Calculated properties

A substitutional Ir impurity at the Zr site in m-zirconia (charge +3, spin 2, about C1 symmetry, nucleus: Zr with 7 O at 2.04 to 2.26 Å, 3.23 Å from the atom with the most spin) was studied in r2SCAN on HSE06 geometries (remark: hardly checked against measurements for such a metal; the isotropic part lacks core polarization; in a test radical the isotropic part was over 25% off the all-electron value), where its axial ⁹¹Zr hyperfine coupling b (A∥ = a + 2b) equals -0.89 MHz.